Calculated properties

PET-OMAD-S (machine-learned potential) predicts that Ge4SeS3 (R3m) (remark: doubtful: it includes the strain energy of another functional's geometry) has a ΔE_mix vs. R3m GeSe and R3m GeS of 5.612 meV per atom.